Calculated properties

crystal; system; functional; remark; result
h-boron nitride; (Si_B + N_B) complex, at the measured lattice, charge +1, atom: B with 3 N at 1.42 to 1.54 Å, 2.7 Å from the defect; r²SCAN ΔSCF; such values missed their lab check, which had only other elements; "B 1s core-level binding energy shift from the defect-free crystal 1.50 eV; initial-state term of ΔE_B(B 1s) (defective minus perfect crystal) 1.66 eV; final-state contribution to the B 1s core-level shift relative to the perfect crystal -0.16 eV"
magnesium oxide; (F_O + B_Mg) complex, charge +2, atom: B with 3 O at 1.40 to 1.41 Å and 3 Mg at 2.44 Å, part of the defect; r²SCAN ΔSCF; such values missed their lab check, which had only other elements; "B 1s core-level shift with respect to B_Mg in the +1 charge state 0.31 eV; initial-state component of the B 1s XPS chemical shift, referenced to boron substituting for magnesium in the +1 charge state 0.28 eV; B 1s XPS shift due to final-state effects (referenced to boron substituting for magnesium in the +1 charge state) 0.03 eV"